Simulation summary

When NaHgRhF6 (space group P-31c) is calculated with r2SCAN, the zz component of the Na electric-field-gradient tensor in its principal axis system is 0.53 ×10²¹ V/m², the Na-site field-gradient asymmetry parameter is 0.00, the magnitude of the Na quadrupole coupling constant is 1.33 MHz, the highest NQR transition frequency for Na is 0.666 MHz, the zz component of the Rh electric-field-gradient tensor in its principal axis system is -1.25 ×10²¹ V/m² and the Rh-site field-gradient asymmetry parameter is 0.00.

We ran HSE06 on SrMgAmRuO6 (space group Pc) and found that its calculated band gap is 1.58 eV.

When Cs2AgGdCl6 (space group Fm-3m) is calculated with r2SCAN+rVV10, the formation energy is -2.21 eV per atom.

When Sb<sub>2</sub>O<sub>2</sub>(CO<sub>3</sub>) (space group Cm) is calculated with r2SCAN+rVV10, the bulk-to-shear modulus ratio is 1.67, the longitudinal speed of sound is 3.47 km/s, the transverse sound velocity is 2.00 km/s, the Debye velocity is 2.23 km/s, the θ<sub>D</sub> is 274 K and the theoretical minimum κ<sub>L</sub> is 0.71 W/mK.

We ran r2SCAN on Ti5WMn4 (space group P4/mmm) and found that its electronic density of states N(E<sub>F</sub>) with SO coupling is 1.16 per eV per atom and its cohesive energy with SOC is 4.44 eV per atom.

We ran r2SCAN+rVV10 on HgInAlTe<sub>2</sub>Se<sub>2</sub> (space group P1) and found that its m<sub>h</sub>* at 13° from [1−11] is 0.16 mₑ, its m<sub>h</sub>* at 19° from [10−1] is 1.3 mₑ and its effective mass of holes at 18° to the ac-plane normal is 3.3 mₑ.

We ran r2SCAN+U+rVV10 on Cs<sub>2</sub>MnCl<sub>4</sub>F<sub>2</sub> (space group I4/mmm) and found that its m*<sub>DOS</sub> (electrons) is 7.1 mₑ, its N<sub>C</sub> (300 K) is 4.8e+20 per cm³, its energy of the next same-spin conduction band above the lowest conduction band is 0.70 eV, its effective mass of a hole (m*<sub>h</sub>) is 1.5 mₑ, its m<sub>dh</sub>* is 3.4 mₑ and its effective density of states in the valence band at 300 K is 1.6e+20 per cm³.

When Zr<sub>4</sub>AlN<sub>2</sub> (space group Cmcm) is calculated with r2SCAN, the bulk modulus K is 168 GPa.

We ran r2SCAN+rVV10 on Y<sub>4</sub>SnBi<sub>2</sub> (space group I-42d) and found that its magnitude of the Bi quadrupole coupling constant is 176 MHz and its highest NQR transition frequency for Bi is 28.8 MHz.

When Zr2Ag3 (space group P4/nmm) is calculated with r2SCAN, the n(Zr 4d) per atom summed over filled states is 3.1, the centroid of the occupied Zr 4d PDOS (E<sub>F</sub> = 0) is -1.83 eV, the n(Ag 4d) per atom summed over filled states is 9.7 and the centroid of the occupied Ag 4d PDOS (E<sub>F</sub> = 0) is -5.43 eV.

When MoMn<sub>2</sub>B<sub>4</sub> (space group Immm) is calculated with r2SCAN, the perceptual lightness L* is 78, the a* is 0.00, the b* coordinate in CIELAB colour space is 2 and the chroma in the CIE L*a*b* colour space is 2.

When BaAlPaO<sub>5</sub> (space group C2/c) is calculated with r2SCAN, the Bader volume averaged over Ba sites is 24.9 Å3, the Bader volume averaged over Al sites is 3.8 Å3, the Bader volume averaged over Pa sites is 15.7 Å3 and the Bader volume averaged over O sites is 17.1 Å3.

We ran r2SCAN on TaWMo<sub>2</sub> (space group Imm2) and found that its first-neighbor distance r(Mo–Mo) is 2.74 Å, its closest W–Mo contact distance is 2.74 Å and its closest Ta–Mo contact distance is 2.76 Å.

When SrCa<sub>2</sub>SbO<sub>6</sub> (space group R-3) is calculated with r2SCAN, the Curie transition temperature is 85 K, the magnetic transition temperature (MFA) is 135 K, the asymptotic Curie temperature is 135 K and the magnon energy bandwidth is 656 meV.

When TaNi<sub>4</sub>P<sub>2</sub> (space group P4<sub>2</sub>/mnm) is calculated with r2SCAN (remark: metallic, and in good metals electrons carry most of the heat), the bulk-to-shear modulus ratio is 2.62, the longitudinal speed of sound is 6.01 km/s, the transverse sound velocity is 3.02 km/s, the Debye velocity is 3.39 km/s, the θ<sub>D</sub> is 447 K and the theoretical minimum κ<sub>L</sub> is 1.3 W/mK.

When CsIn<sub>2</sub>MoF<sub>8</sub> (space group P-1) is calculated with r2SCAN+U shifted to the HSE06 gap, the energy at which direct absorption first reaches 1 per micrometre is 3.81 eV, the calculated absorption onset relative to the band gap is 0.24 eV, the energy at which direct absorption first reaches 10 per micrometre is 4.52 eV, the direct contribution to the absorption coefficient at 589 nm is 0.00 per μm and the ideal solar cell efficiency η (thickness L = 0.5 μm, direct absorption) is 0.5 %.

When GdAl<sub>22</sub>O<sub>34</sub> (space group P-1) is calculated with r2SCAN, the elastic constant C<sub>45</sub> is -12.3 GPa, the elastic constant C<sub>46</sub> is 3.4 GPa and the elastic constant C<sub>56</sub> is -13.1 GPa.

When TlAsBr4 (space group C2/c) is calculated with r2SCAN+rVV10 shifted to the HSE06 gap, the energy at which direct absorption first reaches 1 per micrometre is 2.91 eV, the calculated absorption onset relative to the band gap is 0.14 eV, the energy at which direct absorption first reaches 10 per micrometre is 3.16 eV, the direct contribution to the absorption coefficient at 589 nm is 0.00 per μm and the ideal solar cell efficiency η (thickness L = 0.5 μm, direct absorption) is 5.3 %.

We ran r2SCAN on dicobalt germanide (Co<sub>2</sub>Ge) (space group P4/nmm) and found that its volume per atom is 12.2 Å³ per atom.

When CuAsBrCl6 (space group P1) is calculated with r2SCAN+rVV10, the magnetization M is 0.00 μB per atom.

When Sr<sub>3</sub>MgGa<sub>2</sub> (space group P4/mmm) is calculated with r2SCAN, the ħω_p is 4.30 eV, the r.m.s. Fermi speed is 5.97 ×10⁵ m/s, the interconnect figure of merit ρλ is 16.7 ×10⁻¹⁶ Ω m², the ω<sub>p</sub>,min is 3.70 eV, the maximum plasma frequency is 4.58 eV and the product of resistivity and electron mean free path along the most favourable axis is 15.4 ×10⁻¹⁶ Ω m².

We ran r2SCAN on Fe5AlSi4 (space group P4/mmm) and found that its closest Fe–Si contact distance is 2.31 Å and its closest Fe–Al contact distance is 2.46 Å.

We ran r2SCAN+rVV10 shifted to the HSE06 gap on C<sub>12</sub>H<sub>16</sub>N<sub>2</sub>O<sub>4</sub> (space group P-1) and found that its refractive index at 589 nm for light polarized at 40° to a is 1.53, its refractive index at 589 nm in a direction 37° from the b axis is 2.07 and its refractive index at 17° from [001] at a wavelength of 589 nm is 2.09.

When Al<sub>10</sub>Si<sub>2</sub>O<sub>19</sub> (space group Cmc2<sub>1</sub>) is calculated with r2SCAN, the formation energy is -3.17 eV per atom.